| Compound | Space group | Method | Result |
|---|---|---|---|
| Ag1 F6 Lu1 Rb2 | No. 225 | DFT (r2SCAN) | calculated lowest direct bandgap 3.55 eV |
| Ac(BH4)3 | Fm-3c | hybrid DFT (HSE06) | calculated lowest direct bandgap 6.55 eV; bandgap calculated with spin–orbit coupling (SOC) 6.36 eV; calculated smallest same-k valence-to-conduction gap with SOC 6.36 eV |